Simulation summary

DFT-PBEsol gives the (110) surface of Ru3PtGeSi3 (P4mm) (8.5 Å film) a γ_surf of 1.18 J/m². PET-MAD-S 1.6 (machine-learned potential) predicts that a (110)-oriented Mg₃BN₃ surface (P4/mmm) (6.5 Å thin film) has a γ_surf of 0.86 J/m². DFT-PBEsol gives a (110)-oriented Ti₄MoIr₅ surface (P4/mmm) (8.1 Å thin film) a γ_surf of 2.72 J/m². r2SCAN+SOC gives a (110)-oriented Ca₃SnSe₄ surface (P4/mmm) (8.8 Å thin film) a γ_surf of 0.41 J/m². SOGGA predicts that a (101̄0)-oriented Zr₃Au₃Cu₂ surface (P6̄2m) (11.9 Å thin film) (remark: doubtful: it includes the strain energy of another functional's geometry) has a γ_surf of 1.91 J/m². DFT-PBEsol predicts that a (101)-oriented Mg₂Pt₄Pd₂B surface (I4/mmm) (4.6 Å thin film) has a γ_surf of 1.77 J/m². DFT-PBEsol predicts that a (001)-oriented RbAuBr₄ surface (P2₁/c) (17.5 Å thin film) has a γ_surf of 0.08 J/m². DFT-r2SCAN predicts that a (110)-oriented GaAlGe surface (F4̄3m) (6.6 Å thin film) has a γ_surf of 0.67 J/m². DFT-r2SCAN gives a (101̄0)-oriented Sr₂LaTe₃ surface (P3̄m1) (11.9 Å thin film) a γ_surf of 0.76 J/m². DFT-PBEsol predicts that the (11-20) surface of LaFe2Si (R-3m) (6.1 Å film) has a γ_surf of 1.78 J/m². r2SCAN+rVV10 predicts that the (110) surface of Ca4Mg (I4/m) (13.6 Å film) has a γ_surf of 0.60 J/m². PET-MAD-S 1.6 (machine-learned potential) predicts that a (100)-oriented HfTaSi surface (P4/nmm) (5.7 Å thin film) has a γ_surf of 2.55 J/m².